First-principles data

PBEsol predicts that the Si(001) surface with an additional 1 Br, 1 P and 1 Si atoms (configuration 819220) has a total energy change from the initial state of -0.41 eV.
DFT-r2SCAN predicts that GaN: GaN with 1 F, 1 Mg and 2 H added, and 1 Ga and 1 N removed, in charge state +1, structure 65cd3a has a total energy change from the initial state of -0.04 eV.
PBEsol predicts that InP: InP with 1 Mg, 1 P and 1 Zn added, and 2 In removed, in charge state −1, structure ef63aa has a total energy change from the initial state of 0.45 eV.
DFT-r2SCAN predicts that SiO2: α-quartz with 2 O and 2 H added, structure 2fdd81 has a total energy change from the initial state of -0.14 eV.
PBEsol predicts that MgO: MgO with 1 B, 1 O and 2 H added, and 2 Mg removed, in charge state −1, structure 3fa5a7 has a total energy change from the initial state of -6.43 eV.
PBEsol gives configuration 547479 of monolayer MoS2 with 2 molybdenum and 1 palladium atoms introduced a total energy change from the initial state of -3.49 eV.
DFT-r2SCAN gives ZrO2: monoclinic ZrO2 with 1 N, 1 Ti and 1 H added, and 1 Zr removed, in charge state −2, structure 2e080a a total energy change from the initial state of -3.21 eV.
PBEsol predicts that SiC: 4H-SiC with 1 B, 2 C and 1 N added, and 1 Si removed, in charge state +1, structure 069fa0 has a total energy change from the initial state of -3.49 eV.
PBEsol gives HfO2: polar orthorhombic HfO2 with 1 N, 1 Zr and 3 H added, and 1 Hf and 1 O removed, in charge state +2, structure 5f618f a total energy change from the initial state of -0.26 eV.
PBEsol gives In2O3: In2O3 with 3 O removed, in charge state +2, structure 1e139e a total energy change from the initial state of -0.02 eV.
PBEsol predicts that BN: monolayer hexagonal BN with 2 N removed, structure d1e3d1 has a total energy change from the initial state of 1.19 eV.
PBEsol predicts that WS2: monolayer WS2 with 1 S and 3 H added, structure 59cb28 has a total energy change from the initial state of -2.33 eV.